When tetragonal BaMgS₂ (space group P4/nmm, #129) is calculated with r²SCAN + spin-orbit coupling, the valence-band spin splitting is 0.00 meV, the α (VB spin splitting) is 0.00 eV Å, the conduction-electron spin splitting is 0.00 meV and the k-linear conduction-band spin-splitting coefficient is 0.00 eV Å.
When tetragonal YFe₂P₂ (space group I4/mmm, #139) is calculated with DFT (r2SCAN), the maximum sphere-projected spin moment is 1.01 Bohr magnetons.
We ran DFT (r2SCAN) on monoclinic Cd₄SiS₆ (space group Cc, #9) and found that its mean Bader charge on cadmium atoms is 0.97 e, its mean Bader charge on silicon atoms is 2.72 e and its mean Bader charge on sulfur atoms is -1.10 e.
We ran r²SCAN+U+rVV10 shifted to the HSE06 gap on C12H16I3KMnO15 (space group P1) and found that its refractive index at 589 nm for light polarized at 49° to a is 1.68, its RI at 589 nm (vibration direction 37° from b) is 1.69 and its refractive index at 589 nm for light polarized at 45° to a is 2.27.